{"compound": "ordered TiTa0.5Nb0.5C", "space_group": "P3m1", "method": "HSE06 hybrid DFT", "mean density of states in a window of roughly ±0.4 eV centred on EF [states/eV per atom]": 0.514}
{"compound": "BCrZr", "space_group": "P4/nmm", "system": "neutral native boron interstitial (B_i), 24-atom simulation cell", "method": "LAK", "mean density of states in a window of roughly ±0.4 eV centred on EF [states/eV per atom]": 0.429}